Crystal, Space group, System, Theory, Remark, Substitution energy [eV]
rhombohedral Ga₂Li₃, No. 166, "substitutional tin impurity at the gallium site (Sn_Ga), substituted fraction x = 1/14", DFT (PBE), doubtful: it includes the strain energy of another functional's geometry, 0.02
rhombohedral MgO₆PbSn₂, No. 146, "substitutional chlorine impurity at the oxygen site (Cl_O) (3-fold site), substituted fraction x = 1/18", r2SCAN+rVV10, doubtful: it includes the strain energy of another functional's geometry, 3.51
Ge2PBr, -, "Se substituting for Br in a sheet, 1 in 8", PET-OMat-S (machine-learned potential), -, 0.57
tetragonal Ge₂HfS₂Zr, No. 99, "substitutional bromine impurity at the sulfur site (Br_S) (next to 4 Hf and 1 Zr), substituted fraction x = 1/8", PET-OMat-S (machine-learned potential), -, 1.54
hexagonal Al₆BaHfNi₄, No. 191, "substitutional platinum impurity at the nickel site (Pt_Ni) (site 1 of 2), substituted fraction x = 1/12", DFT (PBEsol), -, -1.07
trigonal MoS₃TeW, No. 156, "substitutional indium impurity at the tungsten site (In_W), substituted fraction x = 1/4", rev-vdW-DF2, -, 4.31
monoclinic ordered In₀.₂Ga₀.₈As, No. 8, "substitutional antimony impurity at the arsenic site (Sb_As) (site 2 of 5), substituted fraction x = 1/15", r2SCAN meta-GGA, doubtful: it includes the strain energy of another functional's geometry, 0.83
PtTe, R-3m, "Bi substituting for Te, 1 in 14", r2SCAN meta-GGA, doubtful: it includes the strain energy of another functional's geometry, 0.36
rhombohedral MgSSeSn, No. 160, "substitutional silver impurity at the magnesium site (Ag_Mg), substituted fraction x = 1/7", PET-OMAD-S+D3(BJ) (machine-learned potential), -, 2.40
trigonal Ir₃Ni₂RuSi₃, No. 156, "substitutional silver impurity at the iridium site (Ag_Ir) (next to 3 Ni, 1 Ru and 6 Si), substituted fraction x = 1/12", r2SCAN meta-GGA, -, 1.87
tetragonal ordered Si₁.₅Ge₀.₅C, No. 119, "substitutional nitrogen impurity at the carbon site (N_C), substituted fraction x = 1/10", DFT-LDA, doubtful: it includes the strain energy of another functional's geometry, -0.76
monoclinic Ag₅HgSn₂, No. 6, "substitutional cadmium impurity at the tin site (Cd_Sn) (site 1 of 2), substituted fraction x = 1/8", DFT-LDA, doubtful: it includes the strain energy of another functional's geometry, -0.43
tetragonal CCr₂NNb₂, No. 99, "substitutional tungsten impurity at the niobium site (W_Nb) (next to 4 C and 1 N), substituted fraction x = 1/8", SevenNet-0 (machine-learned potential), -, 1.30
trigonal ordered SbTe₀.₅Se₀.₅, No. 156, "substitutional chlorine impurity at the selenium site (Cl_Se) (site 1 of 3), substituted fraction x = 1/12", PET-MAD-S 1.6 (machine-learned potential), doubtful: it includes the strain energy of another functional's geometry, -0.04
rhombohedral GeS₄Sb₂, No. 160, "substitutional titanium impurity at the antimony site (Ti_Sb) (site 1 of 2), substituted fraction x = 1/8", DFT-LDA, -, -2.84
ThReB4, Cmmm, "W substituting for Re, 1 in 4", DFT-LDA, doubtful: it includes the strain energy of another functional's geometry, 0.15
trigonal Al₂NP, No. 156, "substitutional gallium impurity at the aluminum site (Ga_Al) (3-fold site), -0.5% biaxial strain in the (0001) plane (indexed on the ordered cell), 1 in 18", DFT (PBEsol), -, 1.21
orthorhombic Cd₂Mg₂SeTe₃, No. 38, "substitutional phosphorus impurity at the selenium site (P_Se), substituted fraction x = 1/4", DFT-LDA, doubtful: it includes the strain energy of another functional's geometry, 2.18
stishovite (silicon(IV) oxide), No. 136, "substitutional gallium impurity at the silicon site (Ga_Si), substituted fraction x = 1/8", DFT-LDA, doubtful: it includes the strain energy of another functional's geometry, 4.94
orthorhombic indium(II) sulfide, No. 58, "substitutional cadmium impurity at the indium site (Cd_In), substituted fraction x = 1/16", DFT-LDA, doubtful: it relaxed to a cell whose proportions differ from the given one's by over 8%, 0.93
1T-tantalum disulphide, -, "substitutional bromine impurity at the sulfur site (Br_S), substituted fraction x = 1/18", PBE+D3(BJ), -, -0.08
B2 NiGa, Pm-3m, "Pb substituting for Ga, 1 in 16", vdW-DF-cx, doubtful: it includes the strain energy of another functional's geometry, 2.55
SnGe4Si, P1, "As substituting for Sn, 1 in 6", r2SCAN meta-GGA, doubtful: it includes the strain energy of another functional's geometry, 0.42
Ga2Al3, C2/m, "In substituting for Ga, 1 in 12", PBE+D4, doubtful: it includes the strain energy of another functional's geometry, 0.56